DFT results

ordered In0.2Al0.8Sb in I-4 by MACE-MPA-0 (machine-learned potential) => formation energy per atom -0.2 eV per atom